Simulation summary

Task: estimate the DFT (PBEsol) result for Nb9Fe2Ru intermetallic [C2/m].
Answer: calculated band gap 0.0 eV

Q: What does PET-OMat-S (machine-learned potential) give for LaCd2 intermetallic [Fd-3m]?
A: The formation enthalpy is -0.3 eV/atom.

Q: What does HISS give for VRh intermetallic [Cmmm] (under biaxial strain of +1.5% in the (100) plane)?
A: The calculated band gap is 0.0 eV.

Q: What does vdW-DF give for RbNaZn2Sb2 [P-3m1]?
A: The calculated band gap is 0.6 eV.

Q: What does r2SCAN meta-GGA give for AuSiAs [R3m] (ε_[11-20] = +3%, uniaxial)?
A: The static dielectric constant ε0 is 12.

Task: estimate the HSE06 hybrid DFT result for SrPdCuGe2 [I-4m2] (at 12 GPa) (remark: without LO-TO splitting).
Answer: highest phonon wavenumber at q = 0 (without LO–TO splitting) 254 cm⁻¹

Task: estimate the HSE06+D3 result for 1T-platinum disulfide (under biaxial strain of +3% in the (10-10) plane).
Answer: calculated direct gap Eg,dir 1.653 eV

Q: What does r2SCAN meta-GGA give for cerium copper germanide (CeCuGe) [P6_3/mmc] (under biaxial strain of -1.6% in the (0001) plane) (remark: without LO-TO splitting)?
A: The highest phonon wavenumber at q = 0 (without LO–TO splitting) is 233 cm⁻¹.